α-quartz SiO2 (P3221), C on Si's site next to Sn on Si's site, charge 0, atom: O with 1 C at 1.39 Å and 1 Sn at 1.95 Å, 1.4 Å from the defect by DFT (r2SCAN) => ground-state Bader charge of O -1.19 e, O Bader charge variation ΔQ with respect to the perfect lattice 0.43 e
the aqueous cleavage of the Si-O bond of SiF3-OSi(OH)3 (a cluster model of SiO2) by H2PO4⁻, 3 further explicit waters, etchant at 1 mol/L, associative path by LC-ωPBE-D3(BJ)/SMD//B3LYP-D4 (remark: this method missed its lab check; in ωB97M-V/SMD it lies below a neighboring minimum, so is no barrier from that side) => Gibbs free energy change at 25 °C from the isolated reactants to the third transition state (transfer of hydrogen) -19.1 kJ/mol
SeCl⁻ + O dissociation channel of electron attachment to an isolated SeOCl molecule by r2SCAN-D4//ωB97X-D3(BJ) (remark: not checked against measurements) => thermochemical threshold E$_{th}$(0 K) 1.88 eV
gaseous TaCl4(NEt2)⁻, doublet, anion of: tetrachloro(diethylamido)tantalum by ωB97X-D3(BJ) => zero-point energy E$_{ZP}$ 3.937 eV
gaseous Ir(EtCp)(CO)2, 10 Pa mixed with 100 Pa of N$_2$ by unimolecular rate theory on PBE0-D3(BJ) (remark: the same calculation in ωB97M-V missed its lab check on main-group rates; the fastest channel needs a change of spin, so may be far slower; a ground state's spin is unsure) => log10 of an upper bound on the total one-step unimolecular decomposition rate in s⁻¹ at 100 °C -22.7, log10 of an upper bound on the total one-step unimolecular decomposition rate in s⁻¹ at 200 °C -13.9, log10 of an upper bound on the total one-step unimolecular decomposition rate in s⁻¹ at 300 °C -8.2, log10 of an upper bound on the total one-step unimolecular decomposition rate in s⁻¹ at 400 °C -4.2, lower bound on decomposition temperature T$_{dec}$, defined by a total one-step unimolecular rate of 0.01 s⁻¹ 470 °C
N_O near the a-HfO$_2$/a-InGaZn$_4$O$_7$ interface, in the amorphous InGaZn$_4$O$_7$, 2.7 Å away from interface 1 by TASK (remark: one site in one model; a metastable level in HSE06; includes a wider rearrangement of the stack; the same calculation in HSE06 missed its lab check) => (+2/+1) charge transition level above the VBM of amorphous InGaZn$_4$O$_7$ 1.12 eV
tetragonal Mo$_2$N (I4$_1$/amd), Ag impurity, element-rich limits at μ$_i$ = μ$_i$(pure element) or where a vacancy formation energy reaches zero, other compounds neglected by DFT (r2SCAN) (remark: this method missed its lab check; the host's order may not be its lowest; the perfect host can distort, which makes this less sure; may not be converged with the cell's size; this route is in doubt) => Mo-rich equilibrium activation enthalpy of diffusion via V_Mo, with its most stable site as the zero of energy 3.16 eV, equilibrium activation energy Q for diffusion via Mo vacancies in the N-rich limit, measured from its lowest-energy site 3.14 eV
homogeneous gas reaction in which SiBr$_4$ and AlH$_3$ swap ligands to yield SiHBr$_3$ and AlH$_2$Br by ωB97X-D3(BJ) => TS entropy at 298 K and 1 bar relative to separated reactants (singlet pathway, step 2 of 2) -140.8 J/(mol K), zero-point energy contribution to the transition-state enthalpy relative to the separated reactants (singlet pathway, step 2 of 2) 12.7 kJ/mol